Simulation summary

Task: estimate the DFT (r2SCAN) result for Pd₂AgZn₂ (space group P4/mbm, no. 127).
Answer: resistivity × MFP, worst axis 12.7 ×10⁻¹⁶ Ω m²

Q: What does DFT (r2SCAN) give for ScHf₂Cu₄Ge₄ (space group Immm, no. 71)?
A: The resistivity × MFP, worst axis is 33.4 ×10⁻¹⁶ Ω m².

Q: What does DFT (r2SCAN) give for MgRu₃Si₂ (space group P4/mmm, no. 123)?
A: The resistivity × MFP, worst axis is 15.2 ×10⁻¹⁶ Ω m².

Task: estimate the DFT (r2SCAN) result for Y2Mn3Ge4 (space group Cmce).
Answer: resistivity × MFP, worst axis 45.6 ×10⁻¹⁶ Ω m² and transport spin polarisation 30 %

Q: What does DFT (r2SCAN) give for La₂NiPtSi₄ (space group Amm2, no. 38)?
A: The resistivity × MFP, worst axis is 20.8 ×10⁻¹⁶ Ω m².

Task: estimate the DFT (r2SCAN) result for Cu₈Si (space group I4/mmm, no. 139).
Answer: resistivity × MFP, worst axis 9.21 ×10⁻¹⁶ Ω m²

Task: estimate the DFT (r2SCAN) result for ScMg3Ag (space group Pnma).
Answer: resistivity × MFP, worst axis 22.1 ×10⁻¹⁶ Ω m² and transport spin polarisation -10 %

Q: What does DFT (r2SCAN) give for PdAu₂Sn₄ (space group C2/m, no. 12)?
A: The resistivity × MFP, worst axis is 22.0 ×10⁻¹⁶ Ω m².

Q: What does DFT (r2SCAN) give for Y₂Ge (space group P6̄2m, no. 189)?
A: The resistivity × MFP, worst axis is 99.3 ×10⁻¹⁶ Ω m² and the transport spin polarisation is 70 %.

Q: What does DFT (r2SCAN) give for V₃Mn₄Ge (space group Pmmm, no. 47)?
A: The resistivity × MFP, worst axis is 26.3 ×10⁻¹⁶ Ω m² and the transport spin polarisation is 95 %.

Q: What does DFT (r2SCAN) give for ZrCoGe (space group P6̄2m, no. 189)?
A: The resistivity × MFP, worst axis is 62.2 ×10⁻¹⁶ Ω m².

Q: What does DFT (r2SCAN) give for Cu₂AgZn₈ (space group C2/m, no. 12)?
A: The resistivity × MFP, worst axis is 11.9 ×10⁻¹⁶ Ω m².

Task: estimate the DFT (r2SCAN) result for Pr₂Ni₃Ge₅ (space group Ibam, no. 72).
Answer: resistivity × MFP, worst axis 37.9 ×10⁻¹⁶ Ω m²

Task: estimate the DFT (r2SCAN) result for MgPt5Ge (space group P4/mmm).
Answer: resistivity × MFP, worst axis 12.0 ×10⁻¹⁶ Ω m²

Q: What does DFT (r2SCAN) give for VPdPtAu (space group P4mm, no. 99)?
A: The resistivity × MFP, worst axis is 27.3 ×10⁻¹⁶ Ω m².

Q: What does DFT (r2SCAN) give for Nb4Cr2Ga3C3 (space group C2/c)?
A: The resistivity × MFP, worst axis is 65.9 ×10⁻¹⁶ Ω m².

Task: estimate the DFT (r2SCAN) result for Y2RuPtC (space group P4/mmm).
Answer: resistivity × MFP, worst axis 29.1 ×10⁻¹⁶ Ω m²

Task: estimate the DFT (r2SCAN) result for Ti₃VIr₂ (space group Pmmm, no. 47).
Answer: resistivity × MFP, worst axis 25.5 ×10⁻¹⁶ Ω m²

Q: What does r2SCAN+rVV10 give for NiGaTe (space group R3̄m, no. 166)?
A: The resistivity × MFP, worst axis is 27.9 ×10⁻¹⁶ Ω m².

Q: What does DFT (r2SCAN) give for ZrMo₃B₂C₂ (space group Amm2, no. 38)?
A: The resistivity × MFP, worst axis is 38.8 ×10⁻¹⁶ Ω m².

Task: estimate the DFT (r2SCAN) result for TaPt₂Zn (space group P4/mmm, no. 123).
Answer: resistivity × MFP, worst axis 11.9 ×10⁻¹⁶ Ω m²

Task: estimate the DFT (r2SCAN) result for LaAg₂Al₄Si (space group P4/nmm, no. 129).
Answer: resistivity × MFP, worst axis 41.7 ×10⁻¹⁶ Ω m²

Task: estimate the DFT (r2SCAN) result for Mg3RhCu2 (space group P-3m1).
Answer: resistivity × MFP, worst axis 9.19 ×10⁻¹⁶ Ω m²

Task: estimate the DFT (r2SCAN) result for Hf₄PdGa₃ (space group Pmm2, no. 25).
Answer: resistivity × MFP, worst axis 38.9 ×10⁻¹⁶ Ω m²

Q: What does DFT (r2SCAN) give for CaMgZn (space group P6̄2m, no. 189)?
A: The resistivity × MFP, worst axis is 14.1 ×10⁻¹⁶ Ω m².

Q: What does DFT (r2SCAN) give for Ti₄TaNi₅Sn₅ (space group R3m, no. 160)?
A: The resistivity × MFP, worst axis is 79.3 ×10⁻¹⁶ Ω m².

Task: estimate the DFT (r2SCAN) result for Ir₂B₃ (space group P6₃/mmc, no. 194).
Answer: resistivity × MFP, worst axis 62.3 ×10⁻¹⁶ Ω m²

Task: estimate the DFT (r2SCAN) result for Y2AuAl6Ge4 (space group R-3m).
Answer: resistivity × MFP, worst axis 159 ×10⁻¹⁶ Ω m²

Task: estimate the DFT (r2SCAN) result for La₃Zn (space group Immm, no. 71).
Answer: resistivity × MFP, worst axis 16.0 ×10⁻¹⁶ Ω m²

Task: estimate the DFT (r2SCAN) result for NiPt3B (space group R-3m).
Answer: resistivity × MFP, worst axis 22.8 ×10⁻¹⁶ Ω m²

Task: estimate the DFT (r2SCAN) result for Ca₂MnRh₄As₃ (space group P4̄m2, no. 115).
Answer: resistivity × MFP, worst axis 76.7 ×10⁻¹⁶ Ω m²

Q: What does DFT (r2SCAN) give for V₂CuAl (space group I4/mmm, no. 139)?
A: The resistivity × MFP, worst axis is 14.8 ×10⁻¹⁶ Ω m².